First-principles data

formula  symmetry  system  method  remark  result
C2 Hg1 I1 K1 N2  No. 63  neutral iodine on the mercury site (I_Hg), 28-atom cell  r2SCAN  doubtful  net spin moment of the cell 0.111 μB; largest spin moment on one atom 0.020 μB
RuAgCuO4  Imma  neutral Ag-on-Ru antisite, 28-atom cell  HSE06  doubtful  net spin moment of the cell 3 μB; largest spin moment on one atom 2.029 μB
Cr1 H1 O2  No. 7  manganese-for-chromium substitution (Mn_Cr), 1 in 12  PBEsol  -  net spin moment of the cell 1 μB; largest spin moment on one atom 3.238 μB
Ba3W2O9  R-3c  Rb substituting for Ba, 1 in 6  TASK  -  net spin moment of the cell 0.995 μB; largest spin moment on one atom 0.661 μB
WO3  Pbcn  Fe substituting for W, 1 in 8  r²SCAN+rVV10  -  net spin moment of the cell 2 μB; largest spin moment on one atom 1.862 μB
Mn1 O7 Si2 Sr2  No. 113  neutral strontium on the manganese site (Sr_Mn), 48-atom cell  r2SCAN  -  net spin moment of the cell 15 μB; largest spin moment on one atom 4.177 μB
Br3 Cs1 Cu1  No. 139  neutral missing bromine atom (V_Br) (site 1 of 2), 30-atom cell  r2SCAN  doubtful  net spin moment of the cell 1.02 μB
MnO2  Fd-3m  neutral O vacancy, 24-atom cell  PBEsol  not the ground state  net spin moment of the cell 24 μB; largest spin moment on one atom 2.621 μB
Ga1 La1 O1 S2  No. 57  arsenic-for-oxygen substitution (As_O), 1 in 8  r²SCAN+D3(BJ)  -  net spin moment of the cell 1 μB; largest spin moment on one atom 0.302 μB
Al1 Ga5 P5 Sb1  No. 25  neutral missing gallium atom (V_Ga) (site 2 of 5), 24-atom cell  PBEsol  doubtful  net spin moment of the cell 0.223 μB; largest spin moment on one atom 0.029 μB
Cd6 S2 Se3 Te1  No. 8  arsenic-for-selenium substitution (As_Se) (site 2 of 3), 1 in 9  PBEsol  doubtful  net spin moment of the cell 0.207 μB; largest spin moment on one atom 0.022 μB
O1 Pu1  No. 166  neutral plutonium interstitial (Pu_i), 28-atom cell  PBEsol  -  net spin moment of the cell 0.233 μB; largest spin moment on one atom 4.322 μB
Mg1 O2 Zn1  No. 26  phosphorus-for-oxygen substitution (P_O) (next to 3 Mg and 1 Zn), 1 in 16  r2SCAN  -  net spin moment of the cell 1 μB; largest spin moment on one atom 0.409 μB
Ga3NPAs  P3m1  Si substituting for As (site 1 of 2), 1 in 8  r2SCAN  doubtful: the moment doesn't fit the electron count, so bands are partly filled on this k-mesh  net spin moment of the cell 0.776 μB; largest spin moment on one atom 0.120 μB
scheelite-type ScVO4  I41/a  Re substituting for V, 1 in 8  BLYP+U  -  net spin moment of the cell 1.999 μB; largest spin moment on one atom 1.287 μB
SrB₄O₇ (strontium tetraborate)  Pmn2₁  zinc substituting for boron (site 2 of 2), 1 in 16  r2SCAN  doubtful: the cell isn't fully relaxed  net spin moment of the cell 1 μB; largest spin moment on one atom 0.256 μB
VOF2  P21/c  N substituting for O, 1 in 8  r2SCAN  -  net spin moment of the cell 7 μB; largest spin moment on one atom 0.825 μB
Cd6S4SeTe  P3m1  neutral Cd vacancy (site 4 of 6), 36-atom cell  HSE06  doubtful: a missing or small moment may come from starting with too little spin, or none  net spin moment of the cell 0.000 μB; largest spin moment on one atom 0.000 μB
Al1 Ga1 S4 Zn1  No. 82  bismuth-for-zinc substitution (Bi_Zn), 1 in 5  PBEsol+D3(BJ)  -  net spin moment of the cell 1 μB; largest spin moment on one atom 0.211 μB
Ge1 O4 Sr2  No. 70  gallium-for-germanium substitution (Ga_Ge), 1 in 4  r²SCAN+rVV10  -  net spin moment of the cell 1 μB; largest spin moment on one atom 0.189 μB
In3AlP3As  Cm  neutral In-on-P antisite (site 1 of 2), 32-atom cell  r2SCAN  doubtful: the moment doesn't fit the electron count, so bands are partly filled on this k-mesh  net spin moment of the cell 1.333 μB; largest spin moment on one atom 0.165 μB
argutite (GeO2)  -  ruthenium-for-germanium substitution (Ru_Ge), 1 in 8  PBEsol  -  net spin moment of the cell 2 μB
CdZn5S2Se4  P1  As substituting for Se (site 2 of 4), 1 in 8  DD-RSH-CAM  doubtful  net spin moment of the cell 0.000 μB; largest spin moment on one atom 0.000 μB
Cd1 S3 Te1 Zn3  No. 156  neutral missing zinc atom (V_Zn) (site 4 of 6), 48-atom cell  PBEsol  doubtful: the moment doesn't fit the electron count, so bands are partly filled on this k-mesh  net spin moment of the cell 0.500 μB; largest spin moment on one atom 0.109 μB
titanite-type CaAlTaO5  -  mercury-for-aluminum substitution (Hg_Al), 1 in 4  mBJ  -  net spin moment of the cell 1 μB; largest spin moment on one atom 0.403 μB
Ag2CdSiS4  Pmn21  Co substituting for Cd, 1 in 4  r²SCAN+rVV10  -  net spin moment of the cell 3 μB; largest spin moment on one atom 2.456 μB
Al1 Ga1 Mg1 O4  No. 8  neutral magnesium on the gallium site (Mg_Ga), 28-atom cell  PBEsol  -  net spin moment of the cell 1 μB; largest spin moment on one atom 0.184 μB
Ba1 Cu1 Ir1 Rh1  No. 160  neutral copper interstitial (Cu_i), 32-atom cell  PBEsol  doubtful  net spin moment of the cell 2.096 μB
wolframite-type NiMoO4  -  fluorine-for-oxygen substitution (F_O) (next to 1 Mo and 2 Ni), 1 in 16  vdW-DF2  not the ground state  net spin moment of the cell 7 μB; largest spin moment on one atom 1.446 μB
CdIn2O4  I41/amd  Ag substituting for In, 1 in 8  PBEsol  -  net spin moment of the cell 1.998 μB; largest spin moment on one atom 0.678 μB
Fr1 Te1  No. 55  antimony-for-tellurium substitution (Sb_Te), 1 in 16  PBEsol  -  net spin moment of the cell 1.006 μB; largest spin moment on one atom 0.234 μB
Li1 Nb1 Te2  No. 194  neutral tellurium on the lithium site (Te_Li), 32-atom cell  PBEsol  doubtful: the moment doesn't fit the electron count, so bands are partly filled on this k-mesh  net spin moment of the cell 0.895 μB; largest spin moment on one atom 0.232 μB